DFT results

When the reaction Si-C + H2O → Si-OH + H-C of one molecule with one Si-C bond in amorphous Si$_{28}$B$_{24}$N$_{54}$C$_8$H$_{10}$ cell representing SiBCN with 8 at.% H (at one 1.97 Å bond picked for a low product, with the attacked Si bonded to 3 N and 1 C, and the leaving C to 4 Si at angles of 94°, 115° and 116° to the bond) is calculated with PBE0-D3(BJ) on r2SCAN+rVV10 geometries (remark: the glass is a bond-switching model; this glass's gap and easiest reactions may be those of defects; the molecule splits at another bond first), the computed supercell band gap at Γ in the product state is 3.86 eV.
We ran r2SCAN+rVV10 on the reaction Si-CH3 + H2S → Si-SH + CH4 of one molecule with one Si-CH3 bond in a-SiCN:H (39 at.% H, Si$_{36}$N$_{22}$C$_{28}$H$_{54}$) (a single 1.87 Å bond, picked for its low product energy, between the attacked Si (bound to 2 N, 2 C) and the leaving C (bound to 3 H, 1 Si, angles to the bond 109°, 110°, 114°)) (remark: the glass is a bond-switching model) and found that its computed supercell bandgap at the Γ point prior to insertion of the molecule is 3.81 eV, its computed reactant-state energy gap of the cell at the Gamma point (molecule alongside) is 3.79 eV, its computed supercell bandgap at the Γ point in the transition state is 3.29 eV and its computed supercell band gap at Γ in the product state is 3.79 eV.
When the reaction Si-H + NH3 → Si-NH2 + H2 of one molecule with one Si-H bond in hydrogenated amorphous silicon carbide (SiC:H) with 42% H (modelled as Si40C44H60) (at one 1.5 Å bond picked for a low transition state, with the attacked Si bonded to 1 H and 3 C, and the leaving H to 1 Si) is calculated with PBE0-D3(BJ) on r2SCAN+rVV10 geometries (remark: the glass is a bond-switching model), the computed supercell bandgap at the Γ point prior to insertion of the molecule is 4.32 eV, the computed reactant-state energy gap of the cell at the Gamma point (molecule alongside) is 4.34 eV, the computed supercell bandgap at the Γ point in the transition state is 4.15 eV and the computed supercell band gap at Γ in the product state is 4.34 eV.
We ran PBE0-D3(BJ) on r2SCAN+rVV10 geometries on the reaction B-O + H2O → B-OH + H-O of one molecule with one B-O bond in borophosphosilicate glass with three B and two P to 14 Si (modelled as Si28B6P4O75) (at one 1.38 Å bond picked as typical, with the attacked B bonded to 3 O, and the leaving O to 1 B and 1 P at an angle of 142° to the bond) (remark: the glass is a bond-switching model) and found that its computed supercell bandgap at the Γ point prior to insertion of the molecule is 7.81 eV, its computed reactant-state energy gap of the cell at the Gamma point (molecule alongside) is 7.75 eV, its computed supercell bandgap at the Γ point in the transition state is 7.35 eV and its computed supercell band gap at Γ in the product state is 7.74 eV.